Crystal & System & Functional & Remark & Thermochemical threshold at 0 K [eV] \\
\hline
dissociative attachment process e + ScH3 → H + ScH2⁻ in the gas phase & - & PBE0-D3(BJ)//ωB97X-D3(BJ) & not checked against measurements & 2.07 \\
the gas-phase dissociative ionization e⁻ + TaCl3(NMe2) → TaCl2(NMe2)⁺ + Cl + 2 e⁻ & - & B2GP-PLYP-D3(BJ)//ωB97X-D3(BJ) & not checked against measurements & 11.01 \\
gas-phase dissociative ionization e⁻ + SiH2(vinyl) → SiH(vinyl)⁺ + H + 2 e⁻ & - & B2GP-PLYP-D3(BJ)//ωB97X-D3(BJ) & not checked against measurements & 10.89 \\
gas-phase dissociative ionization e⁻ + YCl2(SMe) → YCl2⁺ + SMe + 2 e⁻ & - & CCSD(T)//ωB97X-D3(BJ) & not checked against measurements & 10.41 \\
the gas-phase dissociative electron attachment e⁻ + GeH3Me → GeH3 + CH3⁻ & - & r²SCAN-D4//ωB97X-D3(BJ) & not checked against measurements & 3.19 \\
gas-phase dissociative ionization e⁻ + Ir(allyl)2 → Ir(allyl)⁺ + allyl + 2 e⁻ & - & ωB97M-V//ωB97X-D3(BJ) & not checked against measurements & 10.54 \\
Cl atom loss from gaseous GaCl3(thf) upon electron attachment to leave GaCl2(thf)⁻ as weakly associated fragments & thf: tetrahydrofuran & r²SCAN-D4//ωB97X-D3(BJ) & not checked against measurements & 2.01 \\
gas-phase dissociative electron attachment e⁻ + PhNMe2 → Ph + NMe2⁻ & parent molecule: N,N-dimethylaniline & ωB97M-V//ωB97X-D3(BJ) & not checked against measurements & 3.54 \\
formation of the WBr⁺/Br⁻ ion pair in electron collisions with free WBr2 molecules & - & PBE0-D3(BJ)//ωB97X-D3(BJ) & not checked against measurements & 8.46 \\
gas-phase DI process e⁻ + YCl3(AsH3) → 2e⁻ + YCl3⁺ + AsH3 & - & r²SCAN-D4//ωB97X-D3(BJ) & not checked against measurements & 11.03 \\
the gas-phase dissociative ionization e⁻ + Mo(O2CH)3 → Mo(O2CH)2⁺ + O2CH + 2 e⁻ & - & ωB97M-V//ωB97X-D3(BJ) & not checked against measurements & 12.16 \\
gas-phase dissociative electron attachment e⁻ + MoCp(NH2)2 → Mo(NH2)2 + Cp⁻ & - & r²SCAN-D4//ωB97X-D3(BJ) & not checked against measurements; a ground state's spin is unsure & 1.56 \\